First-principles data

1. GeSiO4 in I-4, No. 82, V_Ge⁰ center, vs. pure elements, 30 atoms/cell: PBEsol formation energy 9.24 eV